DFT results

formula, theory, remark, nearest-neighbour distance from adsorbate Mo to surface Mo [Å], nearest surface Mo distance from adsorbate C [Å], nearest surface Mo distance from adsorbate H [Å], longest Mo-C bond length in the adsorbate [Å], largest C-C bond length inside the adsorbate [Å], Mo-H bond length of the adsorbed species [Å]
MoHCp2 adsorbed on Mo(111), rev-vdW-DF2, "some starts fell apart, so it may be short-lived", 2.44, 2.32, 1.94, 2.64, 1.44, 1.88